First-principles data

Na<sub>14</sub>Mn<sub>2</sub>O<sub>9</sub> in P-3, No. 147 / r²SCAN+U / calculated energy gap 1.15 eV
Sr<sub>2</sub>Sb<sub>2</sub>O<sub>2</sub>S<sub>3</sub> in C2/m, No. 12 / HSE06 + SOC / S<sub>undoped</sub>(900 K) -40 uV/K
CsTbSiS<sub>4</sub> in P2<sub>1</sub>2<sub>1</sub>2<sub>1</sub>, No. 19, T/K = 600 / r²SCAN+rVV10 / lattice component of thermal conductivity (κ<sub>l</sub>) 0.58 W/(m·K) / isotopically pure κ<sub>ph</sub> 0.59 W/(m·K) / lattice contribution to the thermal conductivity with 100 nm grains 0.53 W/(m·K) / lattice component of thermal diffusivity 0.39 mm²/s / isochoric heat capacity per unit volume 1.51 MJ/(m³ K) / C<sub>v</sub>-weighted anharmonic phonon linewidth as % of frequency 4.6
YMgO(BO3) in Pnma / r2SCAN / rms displacement u<sub>rms</sub> of B along [100] at T = 298 K 0.072 angstrom / rms vibrational amplitude of B in the b direction at 298 K 0.094 angstrom / r.m.s. amplitude of thermal vibration of B along the c-axis at T = 298 K 0.066 angstrom / rms displacement u<sub>rms</sub> of O along [100] at T = 298 K 0.076 angstrom / rms vibrational amplitude of O in the b direction at 298 K 0.120 angstrom / r.m.s. amplitude of thermal vibration of O along the c-axis at T = 298 K 0.073 angstrom
ThRh2B2C in I4/mmm / r²SCAN + SOC (remark: The undoped crystal's own electrons and holes change the coefficient by 10 μV/K or more up to 10²¹ per cm³ at 300 K, up to 10²¹ at 600 K and up to 10²¹ at 900 K, and the second set's often at heavier doping and lower temperature too. Those values, of which some even have their sign reversed, hang on the overlap, and on giving electrons and holes the same relaxation time. r2SCAN can close a real gap) / undoped Seebeck coefficient at 300 K in the density-of-states scattering model 3 uV/K / undoped Seebeck coefficient at 600 K in the density-of-states scattering model 3 uV/K / undoped Seebeck coefficient at 900 K in the density-of-states scattering model 3 uV/K
Sr<sub>6</sub>Fe(CN<sub>2</sub>)<sub>2</sub>N<sub>3</sub> in P2<sub>1</sub>2<sub>1</sub>2, No. 18 / r²SCAN and PBEsol+U / max. thickness-shear k² 4.5 % / maximum effective transverse piezoelectric coefficient e<sub>31</sub>,f 0.50 C/m² / max. energy harvesting FoM 1.8 GPa
monoclinic TaS3 in P21/m, at 600 K / r²SCAN+rVV10 / v<sub>median</sub> of heat carriers along the axis of smallest κ 1.5 km/s / median relaxation time of heat-carrying phonons along the lowest-κ direction 41 ps
SnSbBS<sub>4</sub> in P2<sub>1</sub>, No. 4 / r²SCAN+rVV10 / P<sub>sp</sub> 19.1 μC cm⁻² / upper bound on the polarization switching barrier 12.4 meV per atom / polar double-well depth (upper bound) 12.4 meV per atom / upper bound on the ideal switching field 7.0 MV/cm / excess energy of the non-polar reference phase over the polar crystal 12.4 meV per atom
TiNb4Mn5 in P4/mmm / r2SCAN / resistivity temperature coefficient α at 300 K 0.39 % per K / resistivity ρ at T = 77 K 0.62 micro-ohm cm / ρ<sub>wire</sub> (8 nm, 300 K, best of three axes) 21 micro-ohm cm / electronic mean free path λ at T = 300 K weighted by contribution to the current 26 nm / Drude scattering time τ at 300 K 36 fs / electronic contribution to the thermal conductivity at 300 K (Wiedemann–Franz law) 120 W/(m·K)
CsGaHP3O10 in C2 / r2SCAN / average high-frequency dielectric constant ε<sub>∞</sub> 2.41
YScO<sub>3</sub> in P6<sub>3</sub>cm, No. 185 / r2SCAN (remark: without LO-TO splitting) / ω<sub>max</sub>(Γ) 706 cm⁻¹
Ca<sub>2</sub>CoZrO<sub>6</sub> in P2<sub>1</sub>/c, No. 14 / r²SCAN+U / highest lattice vibrational frequency 772 cm⁻¹ / mean phonon frequency 346 cm⁻¹ / Debye temperature from the mean lattice vibrational frequency 665 K / largest frequency gap in the phonon band structure 105 cm⁻¹ / ZPVE 64.4 meV per atom / specific heat at constant volume at 298 K 0.597 J g⁻¹ K⁻¹
monoclinic SiP<sub>2</sub>O<sub>7</sub> / r2SCAN / rms displacement u<sub>rms</sub> of Si along [100] at T = 298 K 0.056 angstrom / rms vibrational amplitude of Si in the b direction at 298 K 0.059 angstrom / r.m.s. amplitude of thermal vibration of Si along the c-axis at T = 298 K 0.059 angstrom / rms displacement u<sub>rms</sub> of P along [100] at T = 298 K 0.056 angstrom / rms vibrational amplitude of P in the b direction at 298 K 0.055 angstrom / r.m.s. amplitude of thermal vibration of P along the c-axis at T = 298 K 0.054 angstrom
double perovskite La<sub>2</sub>MgTiO<sub>6</sub>, conduction electrons / r²SCAN + SOC / S at carrier concentration 1e+18 cm⁻³ and T = 600 K -772 uV/K / S at carrier concentration 1e+19 cm⁻³ and T = 600 K -574 uV/K / S at carrier concentration 1e+20 cm⁻³ and T = 600 K -378 uV/K / S at carrier concentration 1e+21 cm⁻³ and T = 600 K -194 uV/K
TlPd3O4 in Fm-3m / r2SCAN / single-axis rms displacement u<sub>rms</sub> (Tl, 0 K) 0.044 angstrom / single-axis rms displacement u<sub>rms</sub> (Pd, 0 K) 0.032 angstrom / single-axis rms displacement u<sub>rms</sub> (O, 0 K) 0.050 angstrom
RhSi<sub>3</sub>P<sub>2</sub> in P1, No. 1 / r2SCAN / largest component of the Pockels tensor 2.79 pm/V / largest product of the cubed refractive index and the Pockels coefficient 210 pm/V / maximum electro-optic figure of merit n³r/ε (ε along the field) 9.94 pm/V